Computed values

Calculations on BiNa3Se3 [P213, No. 198] (external pressure of 1 GPa) with DFT-PBE yield an atomic volume of 25.2 Å³/atom.
With SevenNet-0 (machine-learned potential), we obtain for YSc6InN8 [C2/m] an isotropic shear modulus μ (Hill approximation) of 100.8 GPa and a Hill Young's modulus E_H of 257.7 GPa.
With DFT-PBE, we obtain for Zn2La [P6/mmm, No. 191] (external pressure of 1 GPa) a near-Fermi-level density of states (DOS, window half-width ≈ 0.2 eV) of 0.788 states/eV per atom and an avg. Fermi velocity v_F of 4.198 10⁵ m/s.
Calculations on SnGeO4 [Cmmm] (+3% biaxial strain in the (001) plane) with rigid-ion Morse (force field) (remark: without LO-TO splitting) yield a highest optical phonon frequency at Γ of 852 cm⁻¹.